Calculated properties

Task: estimate the r2SCAN result for neutral antisite Ti on the Nb sublattice (4-fold site) in ZnTiNb2O8 (P2) (24-atom simulation cell).
Answer: net spin magnetization integrated over the cell 1 Bohr magnetons

Q: What does LDA give for the (101) Ti3GaC surface (P4/mbm) (11.8 Å thick film)?
A: The calculated bandgap energy is 0.0 eV.

Q: What does PET-OMat-S (machine-learned potential) give for RePt3Fe4 (Fmm2) (remark: not the ground state)?
A: The GH is 113.7 GPa, the Hill Young's modulus EH is 299.7 GPa, the highest Γ-point phonon frequency of the simulation cell is 268.9 1/cm, the E_mix (ref. ReFe and PtFe, both Pmma) is 111.1 meV per atom, the VRH Poisson's ratio is 0.318 and the polycrystalline P-wave velocity is 5.126 km/s.

Task: estimate the PBEsol+SOC result for a neutral Pt vacancy in ZrPtIn (F-43m) (24-atom cell, from the pure elements).
Answer: defect formation energy 3.0 eV

Q: What does r2SCAN give for the (100) Hf6CN5 surface (C2/m) (20.3 Å thick film)?
A: The work function Φ is 2.0 eV.

Q: What does r2SCAN give for the (111) Rb2TaCl6 surface (Fm-3m) (11.5 Å thick film)?
A: The average nearest-neighbour interatomic distance is 2.645 Å, the film thickness measured between the outermost atomic centers is 8.618 Å and the minimum nearest-neighbour distance is 2.401 Å.

Task: estimate the r2SCAN result for V substituting for Hf in Hf2Zr3CrN6 (P-3m1) (1 in 6) (remark: doubtful: two programs disagree under PBEsol).
Answer: substitution energy E_sub 1.1 eV

Q: What does r2SCAN+rVV10 give for the (100) Sc2Co2Zn surface (Immm) (5.9 Å thick film)?
A: The specific surface energy is 2.1 J m⁻².

Task: estimate the PBEsol result for a neutral N interstitial defect in IrCu2Al3 (P4/mmm) (24-atom simulation cell).
Answer: N(E) within ~0.4 eV of EF 0.284 states/eV per atom

Q: What does r2SCAN give for substitutional Lu on the Sc site in Mg2Sc3Pd3 (P6_3/mcm) (1 of 12 replaced)?
A: The lattice parameter along the a axis is 7.950 Å, the unit cell dimension c is 5.523 Å, the average distance from the impurity site to the 15 nearest atoms is 3.236 Å and the relative change in volume per atom is 0.750 %.

Task: estimate the HSE06 result for substitutional Rb on the Cs site in Cs2RuCl6 (Fm-3m) (1 of 8 replaced).
Answer: calculated highest occupied to lowest unoccupied eigenvalue gap 1.738 eV, net spin magnetization integrated over the cell 8 Bohr magnetons and largest single-site spin moment (m_max) 1.462 Bohr magnetons

Q: What does HSE06 give for neutral antisite W on the Rh sublattice (site 2 of 3) in WRh3 (C2/m) (32-atom cell, Rh-rich growth conditions) (remark: doubtful: it includes the strain energy of another functional's geometry)?
A: The defect formation energy is 2.3 eV.

Q: What does PET-OMat-S (machine-learned potential) give for substitutional Ag on the Pt site in LaPtAs (P6_3/mmc) (1 of 8 replaced)?
A: The substitution energy E_sub is 1.4 eV.

Task: estimate the HSE06 result for a neutral vacant N site in K4RuN6O12 (R-3) (46-site supercell, all Δμ = 0 relative to the elemental phases) (remark: doubtful: it includes the strain energy of another functional's geometry).
Answer: defect formation energy 1.4 eV

Q: What does r2SCAN give for Ca3TaO6 (R-3)?
A: The lattice parameter along the a axis is 9.476 Å and the unit cell dimension c is 11.06 Å.

Q: What does HSE06 give for W6Si3C2N (P2)?
A: The cell volume per atom is 13 Å^3/atom.